| Compound | Case | Theory | Remark | Result |
|---|---|---|---|---|
| Zn in place of one Si atom 0.6 Å below the Si-terminated C54-TiSi2(111) surface | axes a < b < c | BEEF-vdW on rescaled rev-vdW-DF2 geometries | the same calculation in rev-vdW-DF2 missed its lab check on pure metals; the clean surface is partly reconstructed | E$_{sub}$ (Zn replacing Si, solid Zn and Si as references) 0.54 eV; energy of segregation from the corresponding site 4.4 Å deep to this site (negative if favorable) -0.41 eV |
| substitutional S impurity at a lattice site 1.2 Å beneath the (110) surface of Cu | S shifts off the site during geometry optimization | RPBE on rescaled rev-vdW-DF2 geometries | the same calculation in rev-vdW-DF2 missed its lab check on pure metals | S_Cu defect formation energy with chemical potentials from gas-phase H$_2$S minus H$_2$ for S and the elemental solid for Cu -0.73 eV; energy of segregation from the corresponding site 3.7 Å deep to this site (negative if favorable) -1.85 eV |
| ferromagnetic Ni(100) with one Ni atom at a depth of 1.7 Å replaced by S | S shifts off the site during geometry optimization | r²SCAN+rVV10 on rescaled rev-vdW-DF2 geometries | the same calculation in rev-vdW-DF2 missed its lab check on pure metals; metastable, as the impurity lies over 1 eV lower away from the site | substitutional formation energy (S from H$_2$S(g) − H$_2$(g), Ni to ferromagnetic solid Ni) 0.22 eV; energy of segregation from the corresponding site 5.2 Å deep to this site (negative if favorable) -0.29 eV |
| P in place of one Al atom 2.1 Å below the Al/Co-terminated CoAl(110) surface | - | rev-vdW-DF2 | this method missed its lab check on pure metals | substitutional impurity formation energy (μ_P set by gaseous PH$_3$ minus 3/2 H$_2$, μ_Al by bulk solid Al) -0.37 eV; energy of segregation from the corresponding site 4.1 Å deep to this site (negative if favorable) -0.53 eV |
| one P-for-Si substitution 0.4 Å deep in TaSi$_2$(10$\bar{1}$2) with Si termination | - | RPBE on rescaled rev-vdW-DF2 geometries | the same calculation in rev-vdW-DF2 missed its lab check on pure metals | substitutional impurity formation energy (μ_P set by gaseous PH$_3$ minus 3/2 H$_2$, μ_Si by bulk solid Si) -0.65 eV; energy of segregation from the corresponding site 4.2 Å deep to this site (negative if favorable) -0.76 eV |
| one Zn-for-Si substitution 1.9 Å deep in PtSi(011) with Si termination | b < a < c setting | RPBE on rescaled rev-vdW-DF2 geometries | the same calculation in rev-vdW-DF2 missed its lab check on pure metals | E$_{sub}$ (Zn replacing Si, solid Zn and Si as references) 0.34 eV; energy of segregation from the corresponding site 5.1 Å deep to this site (negative if favorable) 0.41 eV |
| Al on Mo's site in amorphous Mo2C | mean over sites | RPBE on r²SCAN geometries | not checked against measurements; a learned potential made the glass | ΔE$_{sub}$, reference: bulk Al, bulk Mo -0.11 eV |
| one W-for-Al substitution 4.0 Å deep in Al$_3$Ta(110) with Al termination | - | r²SCAN+rVV10 on rescaled rev-vdW-DF2 geometries | the same calculation in rev-vdW-DF2 missed its lab check on pure metals | E$_{sub}$ (W replacing Al, solid W and Al as references) 1.79 eV |
| substitutional Cl impurity at a lattice site 2.3 Å beneath the (111) surface of Pd | - | BEEF-vdW on rescaled rev-vdW-DF2 geometries | the same calculation in rev-vdW-DF2 missed its lab check on pure metals | substitutional formation energy E$_f$ (μ_Cl from gaseous HCl minus 1/2 H$_2$, μ_Pd from bulk solid Pd) 2.06 eV; energy of segregation from the corresponding site 4.5 Å deep to this site (negative if favorable) 0.02 eV |
| one silicon atom replacing a host atom in the outermost atomic plane of the stepped (10$\bar{1}$5) face of ruthenium | - | r²SCAN+rVV10 on rescaled rev-vdW-DF2 geometries | the same calculation in rev-vdW-DF2 missed its lab check on pure metals | E$_{sub}$ (Si replacing Ru, solid Si and Ru as references) -2.29 eV; energy of segregation from the corresponding site 3.9 Å deep to this site (negative if favorable) -1.81 eV |
| I in place of one Si atom 0.5 Å below the Si-terminated tetragonal MoSi2(112) surface | I relaxes off the site | r²SCAN+rVV10 on rescaled rev-vdW-DF2 geometries | the same calculation in rev-vdW-DF2 missed its lab check on pure metals | substitutional formation energy E$_f$ (μ_I from gaseous HI minus 1/2 H$_2$, μ_Si from bulk solid Si) -0.66 eV; energy of segregation from the corresponding site 4.4 Å deep to this site (negative if favorable) -4.80 eV |
| one I-for-Al substitution 1.1 Å deep in Al$_3$Ti(110) with Al termination | I shifts off the site during geometry optimization | RPBE on rescaled rev-vdW-DF2 geometries | the same calculation in rev-vdW-DF2 missed its lab check on pure metals | substitutional formation energy E$_f$ (μ_I from gaseous HI minus 1/2 H$_2$, μ_Al from bulk solid Al) 0.91 eV; energy of segregation from the corresponding site 4.0 Å deep to this site (negative if favorable) -1.93 eV |